Computed values

compound  symmetry  theory  calculated bandgap energy [eV]  lab value
rhombohedral KLaF$_{4}$ (potassium lanthanum fluoride)  R$\bar{3}$m  vdW-DF3-opt2  6.24  -
monoclinic LiHg$_{2}$Br$_{5}$  Cm  DFT-HSE06  3.08  -
orthorhombic LaPtSi$_{2}$  Immm  DFT-r2SCAN  0.00  -
rhombohedral BiSc(BO$_{3}$)$_{2}$  R32  DFT-HSE06  5.06  -
Ta3V2Ru5  P2/m  DFT-PBE  0.00  -
cubic Rb$_{3}$YF$_{6}$  Fm$\bar{3}$m  DFT-HSE06  7.87  -
K5Na3Pt4As8  Pmm2  DFT-HSE06  0.51  -
orthorhombic BiCuSe$_{2}$  Pnma  DFT-HSE06  1.02  -
rhombohedral SrO (strontium oxide)  R3m  DFT-HSE06  3.88  SrO (Fm-3m): band gap 5.7 eV
monoclinic ZnNiF$_{5}$  C2/c  r2SCAN+U  0.59  -
tetragonal OsGa$_{3}$  P4$_{2}$/mnm  DFT-HSE06  1.15  -
tetragonal La$_{2}$Mn$_{2}$SiO$_{7}$  P$\bar{4}$2$_{1}$m  DFT-HSE06  3.96  -